[r2SCAN meta-GGA] Ga11Y3 in Immm: nearest-neighbour Ga–Ga distance = 2.47 angstrom, closest Y–Ga contact distance = 3.09 angstrom